Calculated properties

Task: estimate the DD-r2SCAN result for O-site P (PO) in rock salt magnesium oxide (net spin 0 μB at charge +3 and 1 μB at charge +2) (remark: it has rearranged away from the named sites; one charge is never the lowest (negative U)).
Answer: (3+/2+) CTL above the VBM 3.59 eV and (3+/2+) CTL below the CBM 5.03 eV

Task: estimate the a mean-field microkinetic model on r2SCAN+rVV10//rev-vdW-DF2 (worse than guessing on published processes) result for thermal atomic layer deposition of Mo on Mo(321) using Mo((CH3)3CN)2(N(CH3)2)2 followed by HCOOH (doses: 10 Pa for 2 s then 100 Pa for 10 s, with 5 s purges) (remark: this model missed its lab check; every site acts as a step edge in the model; the model has no sink for the precursor's carbon, so any that stays limits growth; no sign that the precursor is stable; saturation is unsure, as dense layers rebuild the surface).
Answer: upper temperature limit of the ALD window (scanned from 50 to 400 °C) 400 °C

Q: What does binary-encounter-Bethe (BEB) theory on Hartree-Fock orbitals with an ωB97M-V threshold give for gaseous Si(OSiH3) (name: (siloxo)silicon) (remark: not checked against measurements)?
A: The total ionization cross section at an incident electron energy of 50 eV is 8.92 Å², the total ionization cross section at an incident electron energy of 70 eV is 9.04 Å², the total ionization cross section at an incident electron energy of 100 eV is 8.51 Å², the total ionization cross section at an incident electron energy of 200 eV is 6.46 Å², the total ionization cross section at an incident electron energy of 500 eV is 3.67 Å² and the total ionization cross section at an incident electron energy of 1000 eV is 2.20 Å².

Q: What does LAK on r2SCAN geometries give for a Zn atom (bonded to 4 O at 1.90 to 2.09 Å) in amorphous In-Ga-Zn oxide (In:Ga:Zn = 5:1:3) (defect-free, quenched sample 1) (remark: such values missed their lab check; a learned potential made the glass)?
A: The ⁶⁷Zn NQCC (C_Q) is -28.8 MHz.

Task: estimate the rev-vdW-DF2 result for an ordered monolayer of the phosphonic acid C8H19O3P (R-PO(OH)2 → RPO3* + H2, R = octyl) on clean W(110) (3.54 molecules per nm², 1 per cell).
Answer: n(gauche) for the tail bonds 0 per cell, average number of bonds to the surface 3 per molecule and average O–W bond length (molecule–surface) 2.07 Å

Q: What does TASK on r2SCAN geometries give for the I_1 stacking fault on (0001) in germanium (Ge) (space group P6_3/mmc) (repeated every 50 Å) (remark: not checked against measurements; a shift away from the gap comes only from the repetition)?
A: The computed BGN is -0.017 eV, the valence band edge shift with respect to the perfect crystal is -0.012 eV and the conduction band minimum relative to that of the pristine bulk is 0.005 eV.

Q: What does r²SCAN give for glide on (001) with slip vector 1/2[110] in aluminum antimonide (AlSb) (space group F-43m) (between atomic planes 1.54 Å apart) (remark: not checked against measurements)?
A: The unstable SFE with out-of-plane relaxation only is 1791 mJ/m², the normalised shear displacement at the peak of the γ-line, out-of-plane relaxation only is 0.5 and the peak restoring shear stress from the GSFE curve, normal-only relaxation is 15.06 GPa.

Q: What does r2SCAN+rVV10 with HSE06 band edges give for Te-site Bi (BiTe) in alpha-molybdenum ditelluride (with the pure elements as reservoirs) (remark: not checked against measurements)?
A: The energy of defect formation with the Fermi level at the gap centre is 1.29 eV and the favoured charge state with the Fermi energy at the middle of the band gap is -1 e.

Q: What does r2SCAN on HSE06 geometries give for the Ge–N complex (Ge_Si–N_i) in diamond cubic silicon (space group Fd-3m) (charge 0, spin 1/2, about Cs symmetry)?
A: The sum of Ge atomic spin populations is 0.00 electrons, the sum of N atomic spin populations is 0.02 electrons and the sum of Si atomic spin populations is 0.98 electrons.

Q: What does HISS give for the N_O defect in a-Ga-Zn-O (Ga/Zn = 1/1) (at an O site originally bonded to Ga at 1.83 Å, Ga at 1.84 Å, Zn at 1.98 Å) (remark: a learned potential made the glass; not checked against measurements, and a related check on crystals missed; a single hole may be bound too weakly; one site in one model)?
A: The (+/0) CTL below the CBM is 3.37 eV, the (0/-) CTL below the CBM is 1.65 eV, the (+/0) CTL above the VBM is 0.61 eV and the (0/-) CTL above the VBM is 2.33 eV.

Q: What does r²SCAN give for interstitial C (C_i) in iridium (Ir) (space group Fm-3m)?
A: The point-defect relaxation volume from a 216-site supercell calculation is 8.8 Å^3, the shortest defect–Ir distance is 2.03 Å and the Bader charge on the C point-defect atom is -0.67 e.

Q: What does HSE give for RhNbP (space group Pnma) (r2SCAN structure, axes b < a < c)?
A: The G/A (ballistic) across (111) is 0.452 ×10¹⁵ S/m².

Task: estimate the CCSD(T)//ωB97X-D3(BJ) result for the gas-phase ion-pair formation e⁻ + TiFCl2 → TiFCl⁺ + Cl⁻ + e⁻ (remark: not checked against measurements).
Answer: thermochemical threshold at 0 K 9.23 eV

Task: estimate the PBE0-D3(BJ)/SMD//B3LYP-D4 result for the aqueous reaction HOOCCOOH + Sn(OH)3(OIn(OH)2(H2O)) → Sn(OH)3(OC(O)(C(O)(OH))) + In(OH)3(H2O) (undissociated molecules at 1 mol/L in pure water, no explicit solvent) (remark: checked against only a few measurements).
Answer: ΔG at 25 °C -1.7 kJ mol⁻¹

Task: estimate the r²SCAN result for an In atom (bonded to 6 O; 3.50 Å from the defect) at interstitial H (charge -1; as H on metal; nearest metals Zn at 1.6 Å, In at 1.9 Å, In at 2.9 Å, Zn at 3.1 Å and In at 3.5 Å) in amorphous ternary oxide containing indium and zinc in a mole ratio of 5 to 1 (remark: such values missed their lab check, which had only other elements; a learned potential made the glass; usually not the lowest form at this charge).
Answer: QCC C_Q for In-115 255 MHz and quadrupolar asymmetry 0.43

Q: What does r²SCAN give for an In atom (with a share of the trapped electrons; neighbours O at 2.11, 2.17 and 2.30 Å; nearest metal In at 2.82 Å; 3.38 Å from the defect) at interstitial H (charge -1; as a hydroxyl; nearest metals Zn at 2.2 Å, In at 2.5 Å, In at 2.7 Å, Ga at 3.3 Å and Ga at 3.3 Å) in amorphous In-Ga-Zn oxide (In:Ga:Zn = 3:1:2) (remark: such values missed their lab check, which had only other elements; a learned potential made the glass; the structure isn't a minimum in HSE06; it may ionize in a larger cell; metals trap two of the electrons, and in HSE06 such forms are almost never as stable as charge +1; includes a lasting rearrangement of the glass)?
A: The QCC C_Q for In-115 is 331 MHz and the quadrupolar asymmetry is 0.81.